{"formula": "monoclinic MgZn2 (001) surface", "sg": "No. 15", "case": "film 7.2 angstroms in thickness", "xc": "r²SCAN", "electron work function [eV]": 3.86}
{"formula": "hexagonal titanium diselenide", "sg": "No. 194", "case": "two-dimensional crystal, layer count 1", "xc": "r²SCAN+D3(BJ)", "remark": "doubtful", "electron work function [eV]": 5.40}
{"formula": "tetragonal TiTa2NbC4 (100) surface", "sg": "No. 119", "case": "film 11.0 angstroms in thickness", "xc": "HSE12s", "electron work function [eV]": 3.55}
{"formula": "orthorhombic ZrPdSn (010) surface", "sg": "No. 62", "case": "film 9.0 angstroms in thickness", "xc": "vdW-DF2", "electron work function [eV]": 4.64}
{"formula": "Ti7Sn4", "sg": "R-3m", "case": "(10-11) surface, 14.3 Å film", "xc": "r²SCAN-L", "electron work function [eV]": 3.74}
{"formula": "orthorhombic Sc5SbSe4 (100) surface", "sg": "No. 71", "case": "film 11.0 angstroms in thickness", "xc": "r²SCAN", "electron work function [eV]": 3.28}
{"formula": "La2PtSi2", "sg": "C2/m", "case": "(010) surface, 6.4 Å film", "xc": "GGA-PBEsol", "electron work function [eV]": 3.45}
{"formula": "trigonal ZrNb2MoN4 (11-20) surface", "sg": "No. 156", "case": "film 4.5 angstroms in thickness", "xc": "HSE", "electron work function [eV]": 3.80}
{"formula": "rhombohedral BaMg2Ag2Ga2 (10-11) surface", "sg": "No. 166", "case": "film 11.6 angstroms in thickness", "xc": "r²SCAN", "electron work function [eV]": 3.44}
{"formula": "tetragonal MoPt2Cu (110) surface", "sg": "No. 123", "case": "film 3.9 angstroms in thickness", "xc": "r²SCAN", "electron work function [eV]": 5.13}
{"formula": "Sr4ZnIn3", "sg": "P4/mmm", "case": "(110) surface, 8.3 Å film", "xc": "GGA-PBEsol", "electron work function [eV]": 3.11}
{"formula": "orthorhombic iridium monoboride (100) surface", "sg": "No. 62", "case": "film 11.5 angstroms in thickness", "xc": "HSE", "electron work function [eV]": 4.65}